Computed values

Task: estimate the hybrid DFT (HSE06) result for CsKNbSeS2 (P-1, triclinic).
Answer: calculated minimum direct band gap 2.05 eV and calculated E_g^SOC 1.83 eV

Task: estimate the DFT (r2SCAN) result for CrPd3Pt12 (P4/mmm, tetragonal).
Answer: closest Cr–Pt contact distance 2.73 Å, NN Pt–Pt separation 2.73 Å and closest Pd–Pt contact distance 2.77 Å

Task: estimate the r2SCAN shifted to the HSE06 gap result for Fr2Cu3ZrF12 (R-3m, rhombohedral).
Answer: static index of refraction (electronic only) 1.50, electronic contribution to the dielectric constant 2.26, refractive index at 589 nm 1.51, long-wavelength Δn 0.071, birefringence at 589 nm 0.079 and Abbe no. 64

Task: estimate the hybrid DFT (HSE06) result for Ag3Hf2F14 (P-1, triclinic).
Answer: calculated minimum direct band gap 2.95 eV and calculated E_g^SOC 2.87 eV

Task: estimate the DFT (r2SCAN) result for MgRh6In5 (Cmmm).
Answer: unscreened free-electron (Drude) plasma energy 4.51 eV, lowest principal unscreened plasma frequency 4.41 eV, lowest plasmon frequency 12.50 eV, solar absorptance at zero transmittance 46 %, VLT (10 nm film) 27 % and width of the photon-energy range with hyperbolic dispersion 0.00 eV

Q: What does DFT (r2SCAN) give for BaSrMgAg (Amm2)?
A: The N(E_F) is 0.70 per eV per atom.

Q: What does r2SCAN+SOC give for K2NaV5O14·5H2O (P-1, triclinic)?
A: The VB spin splitting is 0.00 meV, the valence-band spin-splitting coefficient α is 0.00 eV Å, the conduction band spin-splitting energy is 0.00 meV and the CB spin-splitting coefficient α is 0.00 eV Å.

Task: estimate the DFT (r2SCAN) result for Ba2NbOS3 (Immm, orthorhombic).
Answer: electric field gradient V_zz at Ba -4.45 ×10²¹ V/m², asymmetry parameter of the electric field gradient at Ba 0.84, abs(C_Q) for Ba 25.4 MHz, Ba NQR frequency ν_NQR (highest line) 14.1 MHz, electric field gradient V_zz at Nb -7.19 ×10²¹ V/m² and asymmetry parameter of the electric field gradient at Nb 0.20

Q: What does r2SCAN+rVV10 give for Sn3SeS3 (Cmcm)?
A: The avg. Im ε_inter for λ from 800 to 2500 nm is 9.9.

Q: What does hybrid DFT (HSE06) give for PbCl2-type europium(II) chloride?
A: The calculated E_gap is 3.4 eV.

Task: estimate the DFT (r2SCAN) result for V2PdN (Pmmn, orthorhombic).
Answer: volume 12 A^3/atom

Q: What does r2SCAN+rVV10 give for Na3Ce2VSe6 (C2/m, monoclinic)?
A: The mean Na Bader volume is 9.5 Å^3, the mean Ce Bader volume is 20.0 Å^3, the mean V Bader volume is 12.7 Å^3 and the mean Se Bader volume is 36.1 Å^3.